Crystal  Method  Remark  Nb-Cl distance in the transition state (breaking bond) [Å]  Magnitude of the transition state's imaginary frequency (rigid slab) [cm-1]  Net Bader charge on the adsorbate in the transition state [e]  Zero-point correction to the forward barrier [eV]
elementary step NbCl4* + * → NbCl3* + Cl* on NbSi2(10-12) with Si termination  rev-vdW-DF2  the saddle is mainly another motion than the bond's breaking  3.67  62  -1.22  -0.01